Simulation summary

Hf$_3$TiN$_2$ (001) surface in Amm2 by RPBE → non-dissociative N$_2$ adsorption energy with the RPBE functional -1.87 eV
Mn3Zn5 in Cmmm by r2SCAN → stabilisation energy of non-collinear magnetic order with respect to the lowest-energy collinear order 0.0 meV per magnetic atom, noncollinear stabilization energy with the crystal structure held fixed 0.0 meV per magnetic atom, energy lowering from the most stable planar or collinear to a non-coplanar spin structure 0.0 meV per magnetic atom, energy lowering from the trial's own spin structure to the most stable one found, whether collinear or non-collinear 0.0 meV per magnetic atom, resultant moment per magnetic site with spin orientations relaxed 1.23 μ_B, net magnetization after relaxing the spin orientations 0.38 T